{"formula": "amorphous InGaZnO4 cooled from the melt at 3 K/ps", "case": "24 Zn atoms, no defects, quench #1", "xc": "HSE06 on r2SCAN geometries", "remark": "such values missed their lab check; a learned potential made the glass", "mean absolute ⁶⁷Zn quadrupolar coupling constant C_Q over all sites [MHz]": 21.6, "average absolute ⁶⁷Zn NQCC (C_Q) across the 18 sites bonded to 4 O atoms [MHz]": 22.5, "average absolute ⁶⁷Zn NQCC (C_Q) across the 6 sites bonded to 5 O atoms [MHz]": 18.9}
{"formula": "gaseous GeCl(NMe2)", "case": "name: chloro(dimethylamido)germanium", "xc": "ωB97X-D3(BJ)", "zero-point vibrational energy [eV]": 2.295}
{"formula": "RhSi", "sg": "Pnma, no. 62", "case": "N(i) migration", "xc": "DFT-r2SCAN", "remark": "not checked against measurements", "E_m along [010] (no ZPE) [eV]": 0.89, "ZPE-corrected diffusion barrier along [010] [eV]": 0.86}
{"formula": "bixbyite In2O3", "sg": "Ia-3", "case": "Al on In's site, charge +1, spin 1/2, on the In site with 6 O at a mean 2.19 Å, about C2 symmetry, nucleus: In with 6 O at 2.13 to 2.25 Å, 4.21 Å from the atom with the most spin, mean of 2 alike", "xc": "PBEsol on HSE06 geometries", "e²Qq/h of ¹¹⁵In [MHz]": -99.8, "atomic spin population (Voronoi partitioning) [electrons]": 0.000}